Simulation summary

HSE06 hybrid DFT run on low-density amorphous structure of InGaZnO4 at 4.75 grams per cubic centimetre, O vacancy holding one H (charge 0; as H on metal; the missing O was bonded to 2 In and 1 Zn; nearest metals Zn at 1.7 Å, In at 2.3 Å, In at 2.4 Å, Ga at 3.2 Å and Ga at 3.7 Å) (remark: not checked against measurements; a learned potential made the glass) finished: energy relative to the mean of the two neighbouring charge states (positive if this form is never stable) = 0.90 eV